First-principles data

[r²SCAN] Cd2SnGeP4 in I-4: n (E ⊥ c) = 3.273, refractive index for light polarized along the c axis = 3.312